Computed values

[r²SCAN] amorphous InGaZnO4 of low density (5.53 g/cm³), O atom (bonded to 3 In; 2.90 Å from the defect) at interstitial H (charge -1; as H on metal; nearest metals In at 1.9 Å, In at 2.3 Å, Ga at 3.2 Å, In at 3.2 Å and In at 3.3 Å) (remark: not checked against measurements; a learned potential made the glass; usually not the lowest form at this charge; without the cell's charged background, about 0.2 eV higher per unit of positive charge; with the core hole its sign may differ): initial-state chemical shift of the O 1s binding energy from its mean in the defect-free film = -0.49 eV, O 1s binding energy shift without final-state effects, relative to the same atom in the absence of the defect = -0.23 eV